DFT results

HSE06 ΔSCF predicts that an O atom (bonded to 2 Si at 1.63 to 1.64 Å with an angle of 146°; 2.6 Å from the defect's centre; 4.5 Å into the amorphous SiO2 from the interface) at an O vacancy (charge 0; 3.0 Å into the amorphous SiO2 from the interface) in a stack of SiO$_{2}$/Si$_{0.75}$Ge$_{0.25}$(001) stack with the Si$_{0.75}$Ge$_{0.25}$ coherently strained to silicon (remark: atoms' shifts narrowly missed their lab check; one small model of the interface; the alloy is an ordered stand-in) has an O 1s XPS peak shift toward higher binding energy from the average position inside the amorphous SiO$_{2}$ before the defect is introduced of -0.23 eV.
HSE06 ΔSCF on r2SCAN+rVV10 geometries predicts that an O atom (bonded to H and O, and to Hf of the surface; donating an H bond to O) of intact adsorbed H2O2 on hydroxylated m-HfO$_{2}$($\bar{1}$11) with terminal and bridging OH coverages of 2.3 and 2.3 nm⁻² (areal coverage of 0.76 per square nanometer) (remark: not checked against measurements; less sure, as electrons probably drifted into a level that the hole pulls down) has an O 1s core-level shift (CLS) referenced to the O with H and O as bonded neighbors in isolated gas-phase H$_{2}$O$_{2}$ of -2.06 eV.
LAK ΔSCF on r2SCAN geometries gives an O atom (bonded to 3 Al at 1.77 to 1.92 Å; 2.7 Å from the defect's centre; 3.8 Å into the amorphous Al2O3 from the electrode's outer plane) at H on O's site (1.8 Å into the amorphous Al2O3 from the electrode's outer plane) in a stack of TiN(001)/a-Al$_{2}$O$_{3}$/TiN(001) (+5.2 O/nm²) (remark: atoms' shifts narrowly missed their lab check; one small model of the interface; the stack has a lower, rebuilt form) an O 1s core-level shift relative to the same atom in the defect-free structure of 0.14 eV.
HSE06 ΔSCF on r2SCAN+rVV10 geometries predicts that an O atom (bonded to H and C, and to Si of the surface) of intact adsorbed iPrOH on clean Si(100)-p(2×2) with buckled dimers (areal coverage of 0.85 per square nanometer) (remark: not checked against measurements) has a core-level O 1s binding-energy shift (relative to O bonded to H and C in gaseous iPrOH) of 1.23 eV.
HSE06 ΔSCF gives an O atom (bonded to 1 Al at 1.80 Å and 2 Hf at 2.01 to 2.27 Å; 4.9 Å from the defect's centre; 1.6 Å into the amorphous HfO2 from the interface) at an O vacancy (charge 0; 1.0 Å into the amorphous Al2O3 from the interface) in a stack of amorphous Al$_{2}$O$_{3}$ with an amorphous HfO$_{2}$ overlayer (remark: atoms' shifts narrowly missed their lab check; one small model of the interface) an O 1s core-level shift relative to the same atom in the defect-free structure of -0.07 eV.
r2SCAN ΔSCF predicts that an O atom (neighbours Ga at 1.81 Å (which has 4 O), Zn at 1.90 Å (5 O), In at 2.23 Å (6 O); 3.4 Å from the defect) at an O vacancy (charge 0; the missing O was bonded to 2 In and 1 Ga; nearest metals In at 1.7 Å, In at 2.3 Å, Ga at 2.4 Å, Ga at 3.1 Å and Zn at 3.5 Å) in amorphous phase of In-Ga-Zn-O with 3:1:2 cation stoichiometry (remark: not checked against measurements; a learned potential made the glass; it may ionize in a larger cell) has an oxygen 1s core-level binding energy minus its mean value in the film without defects of -0.52 eV.
HSE06 ΔSCF on r2SCAN geometries gives an O atom (neighbours Zn at 1.94 Å (which has 4 O), Zn at 1.97 Å (4 O), Zn at 2.04 Å (4 O), In at 2.08 Å (5 O); 2.96 Å from the defect) at an O vacancy holding one H (charge +1; as H on metal; the missing O was bonded to 3 In; nearest metals In at 2.1 Å, In at 2.1 Å, In at 2.2 Å, Zn at 2.9 Å and Ga at 3.4 Å) in amorphous InGaZnO4 (cooled at 3 K/ps) (remark: not checked against measurements; a learned potential made the glass; without the cell's charged background, about 0.2 eV higher per unit of positive charge) an oxygen 1s core-level binding energy minus its mean value in the film without defects of -0.09 eV.
HSE06 ΔSCF on r2SCAN geometries gives a pair made of a silicon-for-hafnium substitution and a hydrogen interstitial in monoclinic ordered Hf$_{0.5}$Zr$_{0.5}$O$_{2}$ (space group Pc, #7) (polar orthorhombic phase, Hf and Zr in alternate (001) planes, charge +1, atom: O with 1 Hf at 2.01 Å and 2 Zr at 2.03 to 2.13 Å, 1.9 Å from the defect) (remark: such values missed their lab check) an oxygen 1s core-electron binding energy minus its value at the same site in the defect-free lattice of -0.40 eV and a ΔE$_{B}$(O 1s) relative to the perfect-crystal O site average of -0.16 eV.